MACE-MPA-0 (machine-learned potential) run on PdPtAgGa in I4/mmm, ε_biax = +2% in the (001) plane finished: energy relative to the unstrained cell = 3.526 meV/atom, mean in-plane stress, positive in tension = 1.769 GPa
HSE06+BSE run on Fr2NaGaF6 in Fm-3m finished: binding energy of the lowest direct exciton = 1.365 eV, energy of the lowest bright exciton = 6.619 eV, refractive index at 589 nm with excitons = 1.621